When a 2D sheet of MoSe2 (under an in-plane biaxial strain of +0.5%) is calculated with CHGNet 0.3.0 (machine-learned potential), the lowest optical phonon at the zone centre (negative if imaginary) is 118.6 cm⁻¹.

When NiPtRu2 in P3m1, no. 156 is calculated with DFT-PBE, the lowest optical phonon at the zone centre (negative if imaginary) is 70.63 cm⁻¹.

When Pb2CuMgO4 in P4/mmm is calculated with MACE-MPA-0 (machine-learned potential), the lowest optical phonon at the zone centre (negative if imaginary) is -149.0 cm⁻¹.

When BN in Fmm2, no. 42 ((010) biaxial strain, ε = -1.5%) is calculated with DFT (LDA), the lowest optical phonon at the zone centre (negative if imaginary) is 743.9 cm⁻¹.

When 2H-CuAlO2 in P63/mmc is calculated with DFT-PBEsol, the lowest optical phonon at the zone centre (negative if imaginary) is 62.34 cm⁻¹.

When Ga5BP6 in Cm, no. 8 is calculated with DFT-PBEsol, the lowest optical phonon at the zone centre (negative if imaginary) is 86.61 cm⁻¹, the mean electronic relative permittivity is 10.93 and the long-wavelength refractive index (mean over directions) is 3.306.

When Mg2CaSb2 in P-3m1, no. 164 (+2.4% axial strain along [1-100] at fixed cross-section) is calculated with DFT-PBE, the lowest optical phonon at the zone centre (negative if imaginary) is 72.02 cm⁻¹.

We ran MACE-MPA-0 (machine-learned potential) on a sheet of In2Te3 (on the lattice of Sb2Te3) and found that its lowest optical phonon at the zone centre (negative if imaginary) is -52.36 cm⁻¹.

When PAsO4 in Pnma, no. 62 ((001) biaxial strain, ε = -1.6%) is calculated with r2SCAN+rVV10, the lowest optical phonon at the zone centre (negative if imaginary) is 55.89 cm⁻¹.

When SrBaNI in R3m, no. 160 is calculated with DFT-PBE, the lowest optical phonon at the zone centre (negative if imaginary) is 54.61 cm⁻¹.

When NbTaCN in P3m1, no. 156 (-3.6% (10-10) biaxial strain, out-of-plane dimension fixed) is calculated with PET-MAD-S 1.6 (machine-learned potential), the lowest optical phonon at the zone centre (negative if imaginary) is 104.0 cm⁻¹.

When CdHgSe2 in P3m1 is calculated with DFT-PBEsol, the lowest optical phonon at the zone centre (negative if imaginary) is 24.66 cm⁻¹.

We ran PET-OMat-S (machine-learned potential) on NbNi4Sn in F-43m and found that its lowest optical phonon at the zone centre (negative if imaginary) is -42.49 cm⁻¹.

When ScInCu2O4 in P-3m1, no. 164 is calculated with DFT-PBEsol, the lowest optical phonon at the zone centre (negative if imaginary) is 43.40 cm⁻¹.

We ran PET-MAD-S 1.6+D3(BJ) (machine-learned potential) on Ga4InYN6 in Cm, no. 8 and found that its lowest optical phonon at the zone centre (negative if imaginary) is 117.5 cm⁻¹.

When FeAg3 in Pm-3m is calculated with PET-OMat-S (machine-learned potential) (remark: not the ground state), the lowest optical phonon at the zone centre (negative if imaginary) is 99.35 cm⁻¹.